First-principles data

r²SCAN run on Ru2GeSi (No. 11) finished: D(E) averaged from about 0.2 eV below to about 0.2 eV above E_F = 0.653 states/eV per atom
GGA-PBE run on Cr3Ge (No. 65) finished: formation enthalpy = 0.3 eV per atom